We ran DFT-PBEsol on amorphous Ti45Al30N25 (melt-quenched) (remark: a learned potential made the glass) and found that its Fermi-level density of states is 0.57 states/(eV atom).
When a free-standing (110) slab, 1.13 nm thick, of CoSi2 (space group Fm-3m, #225) (6 layers of atoms, upper face decorated with ordered hydrogen adatoms at an areal density of 5 nm⁻²) is calculated with DFT (r2SCAN), the density of states at the Fermi energy per conductor atom is 0.388 states/(eV atom).
When randomly placed Ti atoms on Mo sites in Mo (space group Im-3m) (6.0 per 100 lattice sites) is calculated with DFT-PBEsol, the electronic density of states at the Fermi energy, N(EF) is 0.53 states/(eV atom).
We ran PBEsol + non-self-consistent spin-orbit coupling on rescaled r²SCAN geometries on an unsupported Ø 0.93 nm nanowire with [100] axial orientation, made of W2N (space group I4_1/amd, #141) (modeled as a periodic W16N8 cell of 24 atoms) and found that its electronic density of states at the Fermi energy, N(EF) is 0.446 states/(eV atom).
When randomly placed Br atoms on W sites in W (space group Im-3m) (3.0 per 100 lattice sites) is calculated with r²SCAN on PBEsol geometries, the electronic density of states at the Fermi energy, N(EF) is 0.39 states/(eV atom).
When disorder due to antisite defects in ZrSi2 (space group Cmcm, #63) (S_LRO = 0.76, versus 1 for the ordered crystal and 0 for random site occupancy) is calculated with r²SCAN on PBEsol geometries (remark: the lattice partly rebuilt itself on relaxing), the electronic density of states at the Fermi energy, N(EF) is 0.29 states/(eV atom) and the E − E_perfect per atom is 0.232 eV atom⁻¹.
We ran PBEsol + non-self-consistent spin-orbit coupling on rescaled r²SCAN geometries on a free-standing (110) slab, 4.03 nm thick, of OsAl (space group Pm-3m, #221) (number of atomic layers N = 19) and found that its electronic density of states at the Fermi energy, N(EF) is 0.673 states/(eV atom).
We ran r²SCAN on PBEsol geometries on randomly placed Sn atoms on Al sites in NiAl (space group Pm-3m) (6.1 per 100 lattice sites, or 12% of the Al sites) and found that its electronic density of states at the Fermi energy, N(EF) is 0.37 states/(eV atom).
We ran DFT-PBEsol on randomly placed Mo atoms on Al sites in CuAl2 (space group I4/mcm) (2.9 per 100 lattice sites, or 4% of the Al sites) and found that its electronic density of states at the Fermi energy, N(EF) is 0.36 states/(eV atom).
We ran PBEsol on rescaled r²SCAN geometries on a free-standing (110) slab, 2.27 nm thick, of MoSi2 (space group I4/mmm, #139) (number of atomic layers N = 10) and found that its electronic density of states at the Fermi energy, N(EF) is 0.290 states/(eV atom).
When an unsupported Ø 0.48 nm nanowire with [110] axial orientation, made of Ta2Si (space group I4/mcm, #140) (modeled as a periodic Ta6Si4 cell of 10 atoms) is calculated with DFT (r2SCAN) (remark: magnetic here, unlike the bulk, perhaps spuriously; another spin state competes), the electronic density of states at the Fermi energy, N(EF) is 0.326 states/(eV atom).